DFT results

compound & symmetry & case & functional & remark & result \\
\hline
Ag$_4$InGa & C2/m & 2/2 SL & DFT-PBEsol & - & formation energy per atom -0.05 eV per atom \\
YbPtPb$_2$ & P4/mmm & - & TASK & 4f levels left out & theoretical energy band gap 0.00 eV \\